We ran WC on HfRh4Zn2Si (P4/mmm) and found that its density of states within about 0.2 eV of the Fermi level is 0.220 states/eV per atom.
When K2AlF6 (P-3m1) (at 10 GPa) is calculated with WC, the density of states within about 0.2 eV of the Fermi level is 1.270 states/eV per atom.
When rhombohedral LaCuO₃ (+1% biaxial strain in the (0001) plane, other dimensions held) is calculated with r²SCAN, the density of states within about 0.2 eV of the Fermi level is 0.261 states/eV per atom, the energy relative to the unstrained cell is 2.423 meV/atom and the mean in-plane stress, positive in tension is 3.734 GPa.
We ran DFT-LDA on IrO2 (R-3m) and found that its density of states within about 0.2 eV of the Fermi level is 0.849 states/eV per atom and its mean Fermi velocity is 2.405 10⁵ m/s.
When AgNi2Sn4 (R-3m) is calculated with HSE (remark: doubtful), the density of states within about 0.2 eV of the Fermi level is 0.262 states/eV per atom.
When orthorhombic Pd₆CoAl₂ (Fmmm) is calculated with GGA-PBEsol (remark: not the ground state), the density of states within about 0.2 eV of the Fermi level is 0.834 states/eV per atom, the spin polarisation near the Fermi level is -58.15 %, the shear modulus (Hill average) is 53.56 GPa, the Young's modulus (Hill average) is 146.5 GPa, the largest spin moment on one atom is 1.768 μB and the Poisson's ratio (Hill average) is 0.367.
When orthorhombic TiCuGa₂ (Cmcm) (on the lattice of ScCuGa2) is calculated with r²SCAN, the density of states within about 0.2 eV of the Fermi level is 0.646 states/eV per atom, the shear modulus (Hill average) is 40.00 GPa, the Young's modulus (Hill average) is 103.9 GPa, the Poisson's ratio (Hill average) is 0.299, the longitudinal speed of sound in a polycrystal is 4.610 km/s and the transverse speed of sound in a polycrystal is 2.469 km/s.
We ran WC on tetragonal TiMnPt₂ (P4/mmm) and found that its density of states within about 0.2 eV of the Fermi level is 0.735 states/eV per atom, its mean Fermi velocity is 3.492 10⁵ m/s, its spin polarisation near the Fermi level is -43.15 %, its largest spin moment on one atom is 2.836 μB and its orbital moment of the most magnetic element is 0.049 μB.
When orthorhombic Fe₅Sn (Cmmm) (on the lattice of Fe5Ge) is calculated with GGA-PBEsol (remark: doubtful: it relaxed to a cell whose proportions differ from the given one's by over 8%), the density of states within about 0.2 eV of the Fermi level is 0.869 states/eV per atom, the spin polarisation near the Fermi level is 1.12 % and the largest spin moment on one atom is 2.189 μB.
We ran WC on ScNiCr2O6 (R3) (-3.6% uniaxial strain along [11-20]) and found that its density of states within about 0.2 eV of the Fermi level is 0.479 states/eV per atom, its spin polarisation near the Fermi level is 99.98 % and its largest spin moment on one atom is 2.397 μB.
We ran WC on orthorhombic La₂Au₂AlInGa₄ (Pmm2) and found that its density of states within about 0.2 eV of the Fermi level is 0.274 states/eV per atom.
We ran GGA-PBEsol on ThSi2-type yttrium disilicide (I4₁/amd) (+2.4% biaxial strain in the (001) plane) and found that its density of states within about 0.2 eV of the Fermi level is 0.467 states/eV per atom, its energy relative to the unstrained cell is 5.323 meV/atom and its mean in-plane stress, positive in tension is 1.659 GPa.
We ran SCAN on monoclinic Ta₅Al (C2/m) and found that its density of states within about 0.2 eV of the Fermi level is 0.783 states/eV per atom.
When tetragonal ordered FeS₀.₂₅Te₀.₇₅ (P4mm) (+4.5% biaxial strain in the (001) plane) is calculated with rev-vdW-DF2, the density of states within about 0.2 eV of the Fermi level is 0.847 states/eV per atom, the spin polarisation near the Fermi level is 16.09 %, the largest spin moment on one atom is 1.935 μB, the magnetocrystalline anisotropy (positive for an easy axis) is -0.024 meV/atom, the magnetocrystalline anisotropy per volume (positive for an easy axis) is -0.179 MJ/m³ and the orbital moment of the most magnetic element is 0.048 μB.
We ran r²SCAN on BaCo2Ge (P63/mmc) and found that its density of states within about 0.2 eV of the Fermi level is 0.320 states/eV per atom, its spin polarisation near the Fermi level is -18.15 % and its largest spin moment on one atom is 1.776 μB.
We ran vdW-DF3-opt1 on monoclinic Au₃Ni₄In₂ (C2/m) (-2% biaxial strain in the (001) plane) and found that its density of states within about 0.2 eV of the Fermi level is 0.445 states/eV per atom.
When orthorhombic MnFe₂ (Fmmm) (-0.8% biaxial strain in the (001) plane) is calculated with GGA-PBEsol, the density of states within about 0.2 eV of the Fermi level is 1.147 states/eV per atom, the mean Fermi velocity is 3.181 10⁵ m/s, the spin polarisation near the Fermi level is 41.84 %, the largest spin moment on one atom is 2.039 μB, the energy relative to the unstrained cell is 2.126 meV/atom and the mean in-plane stress, positive in tension is -4.064 GPa.
When half-Heusler MgCuSb is calculated with LAK, the density of states within about 0.2 eV of the Fermi level is 0.123 states/eV per atom.
We ran optB88-vdW on TiVAl (I4mm) (on the lattice of CoVAl) and found that its density of states within about 0.2 eV of the Fermi level is 1.304 states/eV per atom, its mean Fermi velocity is 1.923 10⁵ m/s, its spin polarisation near the Fermi level is 22.01 % and its largest spin moment on one atom is 0.299 μB.
We ran WC on Zr2FeCo2 (Immm) and found that its density of states within about 0.2 eV of the Fermi level is 1.030 states/eV per atom, its spin polarisation near the Fermi level is -12.34 % and its largest spin moment on one atom is 2.198 μB.
We ran r²SCAN on trigonal AuIn₂SnBi (P3m1) (+1.5% biaxial strain in the (0001) plane) and found that its density of states within about 0.2 eV of the Fermi level is 0.438 states/eV per atom, its energy relative to the unstrained cell is 2.132 meV/atom and its mean in-plane stress, positive in tension is 0.790 GPa.
We ran OFR2 on monoclinic LaPtAl (C2/m) (on the lattice of LaNiAl) and found that its density of states within about 0.2 eV of the Fermi level is 0.473 states/eV per atom.
We ran GGA-PBEsol on BaAl2NbO6 (I-42m) and found that its density of states within about 0.2 eV of the Fermi level is 0.587 states/eV per atom.
When orthorhombic Hf₂Au₂Al₃Ga (Fmmm) is calculated with OFR2, the density of states within about 0.2 eV of the Fermi level is 0.381 states/eV per atom.
We ran HSE on Zr6MnSn2 (P-62m) (at 8 GPa) and found that its density of states within about 0.2 eV of the Fermi level is 0.827 states/eV per atom.
We ran SCAN on RhPd8 (I4/mmm) (+2.25% biaxial strain in the (001) plane, other dimensions held) and found that its density of states within about 0.2 eV of the Fermi level is 2.192 states/eV per atom.
When B2 NiTi (at 8 GPa) is calculated with HSE, the density of states within about 0.2 eV of the Fermi level is 0.686 states/eV per atom and the mean Fermi velocity is 5.860 10⁵ m/s.
When CdAuSb (P63mc) is calculated with HSE03, the density of states within about 0.2 eV of the Fermi level is 0.305 states/eV per atom.
We ran HSE on trigonal NbMo₂Se₄Te₂ (P3m1) and found that its density of states within about 0.2 eV of the Fermi level is 0.321 states/eV per atom.
When tetragonal TaMnRh₆ (P4/mmm) is calculated with r²SCAN, the density of states within about 0.2 eV of the Fermi level is 0.846 states/eV per atom, the spin polarisation near the Fermi level is 16.70 % and the largest spin moment on one atom is 3.867 μB.
When monoclinic WNi₂ (C2/m) is calculated with r²SCAN, the density of states within about 0.2 eV of the Fermi level is 0.816 states/eV per atom.
In experiments on CoNi3 (Fm-3m), the ordered moment is 1.9 μB (for Co, neutron diffraction). When CoNi3 (Pmmn) is calculated with OFR2, the density of states within about 0.2 eV of the Fermi level is 1.253 states/eV per atom, the spin polarisation near the Fermi level is -75.37 % and the largest spin moment on one atom is 1.826 μB.